Simulation summary

Compound  Symmetry  Functional  Calculated bandgap energy [eV]
Pt₇Ni₂  P3̄1m  HSE06  0.00